Simulation summary

A neutral oxygen-site vacancy in LiZnTaO₄ (Imma) (in the oxygen-rich limit) was studied in DFT-r2SCAN, where its formation energy equals 5.36 eV.
Within DFT-r2SCAN, K₂MgAu₉ (P2/m) is found to have a density of 12.05 g/cm³, an energy above competing phases of 10 meV/atom, a cohesive energy of 3.17 eV/atom and a states at Fermi level of 0.22 per eV per atom.
Within DFT-HSE06, BeAs2O6 (P42/mnm) is found to have a calculated band gap of 3.52 eV.
YAg₅Te₄ (P-1) was studied in r2SCAN+rVV10, where its density equals 7.22 g/cm³ and its cohesive energy equals 3.46 eV/atom.
SbSeBr (P321) was studied in r2SCAN+D4, where its density equals 4.88 g/cm³ and its energy above competing phases equals 58 meV/atom. In experiments on SbSeBr (Pnma), the density is 5.57 g/cm³ (298 K, X-ray).
Within r2SCAN+rVV10, the (001) surface of wurtzite-derived Zn2SbN3 (Cmc21) (remark: may be polar) is found to have a surface energy of 1.64 J/m².
Within the study of adsorption in HSE06+D4 (starting from r2SCAN's structures), the (1 1 0) surface plane of MgScCrS₄ (Imma) (slab: large) is found to have an adsorption energy of CO by HSE06+D4 of -0.86 eV.
Within r2SCAN+U, CeGaO₃ (Pnma) is found to have a shear modulus of 85 GPa and a Young's modulus of 222 GPa.
Within DFT-r2SCAN, the (20-21) surface plane of Ti₂ZnO (P6₃/mmc) is found to have a surface energy of 1.57 J/m².
Within DFT-r2SCAN, Co₂AlGe₂ (P-3m1) is found to have a shear modulus of 74 GPa and a Young's modulus of 192 GPa.
Within r2SCAN+U+rVV10, NaCaPbBiMn₆O₁₆ (Pm) is found to have a formation energy of -1.94 eV per atom.
ZnTa₃Se₆ (P6₃22) was studied in DFT-r2SCAN, where its bulk modulus equals 73 GPa.